The (10-10) surface of Ta2NbC3 in P-3m1 (8.2 Å film) was studied in r2SCAN (remark: doubtful: it includes the strain energy of another functional's geometry), where its specific surface energy equals 3.36 J/m2.
Within PBEsol, the (11-20) surface plane of rhombohedral antimony (10.8 Å film) is found to have a specific surface energy of 0.46 J/m2.